Simulation summary

1. hexagonal Sc₃Ru₃SiP₂ (#189): DFT (r2SCAN) enthalpy of formation -1.26 eV/atom
2. monoclinic KAuAsS₃ (#12): r2SCAN+rVV10 enthalpy of formation -0.52 eV/atom
3. monoclinic PbFeO₄ (#13): r2SCAN+U enthalpy of formation -1.12 eV/atom
4. monoclinic Hf₄Fe₂Al₅ (#10): DFT (r2SCAN) enthalpy of formation -0.29 eV/atom
5. CsCuTe3 (C2/c): r2SCAN+rVV10 enthalpy of formation -0.45 eV/atom
6. La2Pd6BSb (R-3m): DFT (r2SCAN) enthalpy of formation -0.79 eV/atom
7. tetragonal RuAgZn₂ (#123): DFT (r2SCAN) enthalpy of formation -0.06 eV/atom
8. tetragonal HfSb₂ (#129): DFT (r2SCAN) enthalpy of formation -0.40 eV/atom
9. ZrRuI6 (P31m): r2SCAN+rVV10 enthalpy of formation -0.72 eV/atom
10. tetragonal La₂MnIr₃P₄ (#115): DFT (r2SCAN) enthalpy of formation -1.13 eV/atom
11. orthorhombic Cd₂AsCl (#51): r2SCAN+rVV10 enthalpy of formation -0.59 eV/atom
12. triclinic Ba₄Y₃F₁₇ (#1): DFT (r2SCAN) enthalpy of formation -4.38 eV/atom